First-principles data

crystal	symmetry	theory	mean atomic volume [Å³ per atom]
hexagonal Mo₂VReS₈	P6̄m2	PBE+D3(BJ)	17.0
monoclinic Tl₂Ti₃VO₉	C2/m	PBE+U	14.7